Calculated properties

vacuum-separated Hf0.5Zr0.5O2 (101) slab containing 8 cation planes and constructed from the non-centrosymmetric orthorhombic structure (space group Pca2_1), spontaneous polarization along c, Hf/Zr/Hf/Zr plane sequence, top and bottom surfaces each with 3 HF added per 37 Å² / one-shot HSE06 on r²SCAN+rVV10 orbitals and geometries (remark: this method missed its lab check; it may have no barrier to the lower form; sensitive to the arrangement of H; only metastable; the k-mesh can miss a band edge) / ionisation energy (from the bulk band edge, polarization's positive face): 6.74 eV / ionisation energy (from the bulk band edge, polarization's negative face): 9.22 eV